{"compound": "Mo6CoMn2Ni3 intermetallic", "space_group": "P4mm, tetragonal", "method": "PET-OMat-S (machine-learned potential)", "remark": "without LO-TO splitting", "top zone-centre optical mode [cm-1]": 274}
{"compound": "Mo5Al2C2N", "space_group": "R-3m, rhombohedral", "method": "LDA", "DOS within ~0.2 eV of EF [states/eV per atom]": 0.821}
{"compound": "MgLa2GeO6", "space_group": "R-3", "system": "-3% biaxial strain in the (0001) plane", "method": "PBEsol", "calculated E_gap [eV]": 4.25}
{"compound": "L12 AuCu3", "space_group": "Pm-3m, cubic", "system": "sheared by +1.2% between the [001] and [110] axes", "method": "PBEsol", "DOS within ~0.2 eV of EF [states/eV per atom]": 0.295, "⟨vF⟩ [10⁵ m/s]": 8.483, "strain energy Es [meV/atom]": 0.284, "tangential stress [GPa]": 0.795}
{"compound": "Ni3AgCu2Au2 intermetallic", "space_group": "R3m, rhombohedral", "method": "MACE-MPA-0 (machine-learned potential)", "frequency of the lowest Γ-point optical mode (negative values denote imaginary frequencies) [cm-1]": 55.75}
{"compound": "Bi2TeO6", "space_group": "Cmce, orthorhombic", "system": "+2% uniaxial strain parallel to [010]", "method": "DD-r2SCANH", "calculated E_gap [eV]": 3.23}
{"compound": "MnZn2Al6 intermetallic", "space_group": "P-62c, hexagonal", "method": "PBEsol", "average volume per atom [Å^3/atom]": 14.5}
{"compound": "iridium nitride (Ir4N)", "space_group": "Pm-3m, cubic", "method": "PBEsol", "remark": "doubtful: two programs disagree under PBEsol", "bulk elastic modulus [GPa]": 340}